{"compound": "O4SbV", "space_group": "I41/amd", "method": "SevenNet-l3i5 (machine-learned potential)", "lowest optical phonon frequency at Γ (imaginary shown as negative) [cm^-1]": -132.4}
{"compound": "NiAs-type niobium monosulfide", "method": "optB88-vdW", "lowest optical phonon frequency at Γ (imaginary shown as negative) [cm^-1]": 143.7}
{"compound": "RbK3O2", "space_group": "P-4m2", "method": "DFT-r2SCAN", "lowest optical phonon frequency at Γ (imaginary shown as negative) [cm^-1]": 56.16, "directionally averaged lattice thermal conductivity κL at room temperature [W/(m·K)]": 2.173, "300 K lattice thermal conductivity (LTC) transverse to the c axis [W/(m·K)]": 2.262, "lattice contribution to the c-axis thermal conductivity at room temperature [W/(m·K)]": 1.995, "isotopically pure lattice thermal conductivity κ_pure at room temperature, averaged over x, y and z [W/(m·K)]": 2.178}
{"compound": "NiPdTi4", "space_group": "Cmmm", "method": "DFT-r2SCAN", "lowest optical phonon frequency at Γ (imaginary shown as negative) [cm^-1]": 101.3}